According to HSE06 hybrid DFT, Heusler MnCo2Ge (uniaxial strain ε = -0.8% along [111]) (remark: without LO-TO splitting) has a highest Γ-point phonon frequency of 286 1/cm.
According to HSE06 hybrid DFT, orthorhombic In3GaN2As2 (Amm2, #38) (remark: without LO-TO splitting) has a highest Γ-point phonon frequency of 471 1/cm.
At the DFT (PBEsol) level, orthorhombic CaSnO3 (Cmcm, #63) (uniaxial strain ε = +2% along [100]) (remark: without LO-TO splitting) shows a highest Γ-point phonon frequency of 666 1/cm.
At the DFT (PBEsol) level, MoPt3 (Pmmn) (remark: without LO-TO splitting) shows a highest Γ-point phonon frequency of 202 1/cm.